Calculated properties

[HSE06 hybrid DFT] 3R-MoS2 (R3m), Mn on Mo's site (remark: less sure for a partly filled d or f shell; a charge may not be stable; this method missed its lab check): charge-state transition level (−/2−) referenced to the VBM = 1.08 eV, charge-state transition level (−/2−) under the CBM = 0.22 eV
[r2SCAN+rVV10] shorted parallel-plate capacitor made of (0001)-oriented WZ ZnO and (111)-oriented, nitrogen-terminated TiN electrodes, 8 cation planes thick, rock-salt TiN strained to fit the film, single domain, planes counted from the interface that the polarization points away from (remark: not checked against measurements; an electrode reconstructed; an interface reacted): out-of-plane polar displacement of cations relative to anions in cation layer 1 = 0.54 angstrom, out-of-plane polar displacement of cations relative to anions in cation layer 2 = 0.60 angstrom, out-of-plane polar displacement of cations relative to anions in cation layer 3 = 0.61 angstrom, out-of-plane polar displacement of cations relative to anions in cation layer 4 = 0.62 angstrom, out-of-plane polar displacement of cations relative to anions in cation layer 5 = 0.62 angstrom, out-of-plane polar displacement of cations relative to anions in cation layer 6 = 0.62 angstrom